First-principles data

Within DFT (PBE), P replacing O (P_O) (site 2 of 3) in CO2 (Ima2, orthorhombic) (with 12.5% phosphorus) is found to have a net spin magnetisation per cell of 1 Bohr magnetons and a largest local magnetic moment (spin contribution) of 0.281 Bohr magnetons.
Within DFT (PBEsol), Sb replacing Te (Sb_Te) (next to 4 Mg) in magnesium cadmium mercury telluride (MgCdHgTe3) (P3m1, trigonal) (1 out of 24) (remark: doubtful: the moment doesn't fit the electron count, so bands are partly filled on this k-mesh) is found to have a net spin magnetisation per cell of 0.556 Bohr magnetons and a largest local magnetic moment (spin contribution) of 0.117 Bohr magnetons.